DFT results

* Chevrel-phase Mo6YS8 (R-3): r2SCAN lattice parameter a 9.143 Å, cell length c 11.32 Å; vs observed: a = 9.08, c = 11.25 Å (rhombohedral, hexagonal axes)